DFT results

Q: What does DFT-PBEsol give for hexagonal RhSb (P6_3/mmc, no. 194)?
A: The lowest zone-center optical phonon frequency (negative if imaginary) is 102.0 cm-1.

Task: estimate the MS-B86bl result for TiNbAlN (P-6m2).
Answer: formation energy per atom -0.93 eV/atom

Q: What does HSE06+D3(BJ) give for triclinic SAt (P-1, no. 2) (on the lattice of SeAt)?
A: The calculated E_g^dir is 1.563 eV.

Task: estimate the PET-OMat-S (machine-learned potential) result for orthorhombic La2TaNb3Co4 (C222, no. 21).
Answer: Hill shear modulus 41.17 GPa, Hill Young's modulus E_H 108.7 GPa, ν (Hill average) 0.320, polycrystalline longitudinal sound velocity 4.292 km s⁻¹, aggregate shear-wave velocity V_S 2.210 km s⁻¹ and Debye temperature Θ_D from the average sound velocity 275.3 K

Q: What does DFT-r2SCAN give for orthorhombic HfNbTa2Ge2 (Cmcm, no. 63) (at 10 GPa)?
A: The volume is 16.9 Å³ per atom.

Task: estimate the DFT-r2SCAN result for tetragonal In2Ga2AsSb3 (P-4m2, no. 115).
Answer: mass density 5.542 g cm⁻³, average nearest-neighbor distance 2.666 Å, length of lattice vector a 4.403 Å, unit-cell edge length c 12.51 Å and mean distance d_avg of the 4 nearest atoms from the Ga site 2.669 Å

Task: estimate the DFT-HSE06 result for WNbC2 (Pmm2) (on the lattice of WMoC2).
Answer: lowest zone-center optical phonon frequency (negative if imaginary) 186.9 cm-1

Task: estimate the rVV10 result for GeSb2Te4 (R3m) (+3% uniaxial strain along [11-20]).
Answer: volume 33.7 Å³ per atom

Q: What does DFT (LDA) give for monoclinic InGaB3As5 (Cm, no. 8) (remark: doubtful: it includes the strain energy of another functional's geometry)?
A: The formation energy per atom is 0.05 eV/atom.

Q: What does optPBE-vdW give for SrPbCu2O2Se2 (P3m1)?
A: The calculated E_g is 0.00 eV.

Task: estimate the PET-OMat-S+D3(BJ) (machine-learned potential) result for trigonal TiSn3SSe7 (P3m1, no. 156).
Answer: lowest zone-center optical phonon frequency (negative if imaginary) 16.34 cm-1

Q: What does MS0 give for orthorhombic Hf2CuNi (Amm2, no. 38) (on the lattice of Hf2PtNi)?
A: The density of states N(E) averaged over approximately E_F ± 0.2 eV is 0.983 states/eV per atom and the Fermi velocity averaged over the Fermi surface is 2.326 10⁵ m/s.

Task: estimate the rVV10 result for Li2TeIBr5 (Cm) (-2% uniaxial strain along [100]).
Answer: lowest zone-center optical phonon frequency (negative if imaginary) 57.77 cm-1

Task: estimate the DFT-HSE06 result for orthorhombic HfTi3N2 (Imma, no. 74) (remark: without LO-TO splitting).
Answer: maximum zone-center phonon frequency (no LO-TO splitting) 652 cm-1

Task: estimate the DFT-PBEsol result for FeWF6 (Fm-3m).
Answer: lowest zone-center optical phonon frequency (negative if imaginary) -37.20 cm-1

Task: estimate the DFT-PBEsol result for orthorhombic HfAl (Cmcm, no. 63) (on the lattice of HfNi).
Answer: calculated E_g 0.00 eV

Q: What does r²SCAN+D3(BJ) give for trigonal Hf2ZrSe2Te4 (P3m1, no. 156) (-0.8% uniaxial strain along [11-20]) (remark: without LO-TO splitting)?
A: The maximum zone-center phonon frequency (no LO-TO splitting) is 240 cm-1.

Q: What does DFT-HSE06 give for monoclinic Ca2AuZn3 (Cm, no. 8)?
A: The density of states N(E) averaged over approximately E_F ± 0.2 eV is 0.461 states/eV per atom.

Task: estimate the rMS-RPBEl result for tetragonal WMoRu2 (I4/mmm, no. 139).
Answer: formation energy per atom 0.06 eV/atom

Q: What does DFT (LDA) give for monoclinic CdP4 (P2_1/c, no. 14)?
A: The lowest zone-center optical phonon frequency (negative if imaginary) is 33.40 cm-1.

Task: estimate the DFT-PBEsol result for hexagonal Hf2Ta2Al3 (P6/mmm, no. 191).
Answer: density of states N(E) averaged over approximately E_F ± 0.2 eV 0.713 states/eV per atom, Hill shear modulus 84.90 GPa, Hill Young's modulus E_H 214.0 GPa, single-crystal elastic constant C11 303.8 GPa, single-crystal elastic constant C12 72.03 GPa and single-crystal elastic constant C13 87.64 GPa

Q: What does DFT-PBEsol give for tetragonal SrRhFeB2 (I-4m2, no. 119)?
A: The lowest zone-center optical phonon frequency (negative if imaginary) is 101.7 cm-1.

Task: estimate the HSE06+BSE result for tetragonal MgSnO2 (I4mm, no. 107) (+1% biaxial strain in the (100) plane, other dimensions held).
Answer: index of refraction at 589 nm (excitons included) 2.360

Task: estimate the DFT-PBEsol result for rhombohedral Zn2Al3InO8 (R-3m, no. 166).
Answer: calculated E_g 2.77 eV